{"formula": "Zr2Ti3VC6", "sg": "P4/mmm", "xc": "DFT-r2SCAN", "a [angstrom]": 3.159, "lattice parameter c [angstrom]": 13.24}
{"formula": "ZnPSeS₂", "sg": "C2/m", "xc": "HSE06+D3", "a [angstrom]": 6.113, "lattice parameter b [angstrom]": 10.39, "lattice parameter c [angstrom]": 7.027, "D_calc [g/cm3]": 3.719, "average nearest-neighbor distance ⟨d_NN⟩ [angstrom]": 2.158, "interaxial angle β in the conventional cell [°]": 106.6}